DFT results

We ran RPBE+SOC on Sn2CGe [Cm] (remark: doubtful: it includes the strain energy of another functional's geometry) and found that its energy of formation is 0.56 eV per atom.
When a two-dimensional structure of strontium tin oxide (SrSn3O4) is calculated with DFT-PBEsol, the energy of formation is -1.56 eV per atom.
When GeSi13 [R3m, #160] is calculated with DFT-PBE, the energy of formation is 0.01 eV per atom.
When L11 NiCu is calculated with RPBE (remark: doubtful: it includes the strain energy of another functional's geometry), the energy of formation is 0.07 eV per atom.
When NbSiC2 [P6_3mc, #186] is calculated with DFT-PBE (remark: doubtful: it includes the strain energy of another functional's geometry), the energy of formation is 0.10 eV per atom.
We ran rev-vdW-DF2 on Cd2Si2As3I3 [Cm, #8] and found that its energy of formation is -0.17 eV per atom.
We ran DFT-r2SCAN on AuSbO2 [R-3m] (remark: doubtful: it includes the strain energy of another functional's geometry) and found that its energy of formation is -0.32 eV per atom.
We ran PW91 on intermetallic Pt2AlCu9 [P4/mmm, #123] and found that its energy of formation is -0.16 eV per atom.
We ran RPBE on Ge3Si3N8 [R3] (remark: doubtful: it includes the strain energy of another functional's geometry) and found that its energy of formation is -0.21 eV per atom.
We ran DFT-PBEsol on scandium aluminum nitride (ScAlN2) [C2/m, #12] (remark: doubtful: it includes the strain energy of another functional's geometry) and found that its energy of formation is -1.66 eV per atom.
When Fe3Sn [Fm-3m] is calculated with WC (remark: doubtful: it includes the strain energy of another functional's geometry), the energy of formation is 0.05 eV per atom.
When Cu2ZnSiSe4 [I-4, #82] is calculated with DFT-r2SCAN, the energy of formation is -0.49 eV per atom.
When indium gallium aluminum nitride (InGaAl4N6) [Cm, #8] is calculated with MACE-MPA-0 (machine-learned potential), the energy of formation is -1.02 eV per atom.
We ran revPBE on iridium vanadium niobium oxide (IrV2NbO8) [Cmmm, #65] (remark: doubtful: it includes the strain energy of another functional's geometry) and found that its energy of formation is -1.93 eV per atom.
We ran DFT-PBE on bismuth titanium chromium oxide (Bi2TiCrO8) [I-4, #82] (remark: doubtful) and found that its energy of formation is -1.86 eV per atom.
We ran DFT-PBE on intermetallic RuNiCuAl3 [P3m1, #156] (remark: doubtful: it includes the strain energy of another functional's geometry) and found that its energy of formation is -0.50 eV per atom.
When tantalum niobium oxide (TaNbO5) [Pmm2, #25] is calculated with DFT-PBEsol, the energy of formation is -2.83 eV per atom.
When rubidium lutetium silver iodide (Rb2LuAgI6) [Fm-3m, #225] is calculated with PET-OMAD-S+D3(BJ) (machine-learned potential), the energy of formation is -1.35 eV per atom.
When BaCaHf2O6 [Imm2] is calculated with MACE-MPA-0 (machine-learned potential), the energy of formation is -3.50 eV per atom.
We ran DFT-PBEsol on intermetallic Ag2CuIn [P4/mmm, #123] and found that its energy of formation is 0.02 eV per atom.
When Ta2N2PI [Pc, #7] is calculated with DFT (LDA) (remark: doubtful: it includes the strain energy of another functional's geometry), the energy of formation is -0.76 eV per atom.
We ran DFT-PBEsol on tungsten germanide (W5Ge3) [I4/mcm, #140] and found that its energy of formation is 0.13 eV per atom.
We ran DFT-PBE on GaBSb2 [R3m] and found that its energy of formation is 0.27 eV per atom.
When Na4Rh2HgSi [R3m] is calculated with DFT-r2SCAN (remark: doubtful: it includes the strain energy of another functional's geometry), the energy of formation is 0.03 eV per atom.